Calculated properties

In3Ga2AlP6 in P1, triclinic, Hg on the In site (Hg_In) (site 1 of 2), 1/9 substitution / r2SCAN+SOC (remark: doubtful: it includes the strain energy of another functional's geometry) / substitutional energy 1.70 eV
calcite-type FeBO3, neutral native O interstitial (O_i), 40-atom supercell, referenced to the pure elements / DFT-r2SCAN / energy of formation 3.04 eV
NbCo2Ni in P4/mmm / DFT-PBEsol / bulk modulus B 250 GPa
SrPtGe3 in I4mm, tetragonal / DFT-r2SCAN / electronic DOS in a window of about ±0.2 eV centered on the Fermi energy 0.307 states/eV per atom